Computed values

TiV2NbS8 (space group Pm) by DFT (r2SCAN) -> net magnetic moment μ 0.20 Bohr magnetons per atom
rock-salt indium monotelluride, under an applied pressure of 1 GPa by PBE+D3 (remark: without LO-TO splitting) -> highest optical phonon frequency at Γ 85 cm⁻¹